Computed values

## LiPoO₂Br (P2₁/m), (001) slab, 21.5 Å film
r2SCAN meta-GGA results
E_surf: 0.83 J m-2

## iridium trioxide (R-3c), neutral Ir-site vacancy, 32-atom cell, O-rich
DFT-LDA results
remark: doubtful: it includes the strain energy of another functional's geometry
formation energy E_f: 3.57 eV

## Sn₄Si₄C₃Ge₅ (P1), substitutional Sb impurity at the Si site (site 1 of 4), 1 in 8
DFT (PBEsol) results
remark: doubtful: it relaxed to a cell whose proportions differ from the given one's by over 8%
N(E) within ~0.4 eV of EF: 0.123 states/eV per atom

## Cd3Zn2S3Te2 (Cm)
r2SCAN meta-GGA results
formation energy from the elements: -0.72 eV per atom